DFT results

At the rev-vdW-DF2 level, the reaction Ta(N(CH3)2)(NH2)* → Ta(N(CH3)2)* + NH2* on N-terminated ε-TaN(10-11) shows a Ta-N distance in the transition state (breaking bond) of 3.26 Å, a magnitude of the transition state's imaginary frequency (rigid slab) of 145 cm-1, a net Bader charge on the adsorbate in the transition state of -0.44 e and a zero-point correction to the forward barrier of -0.04 eV.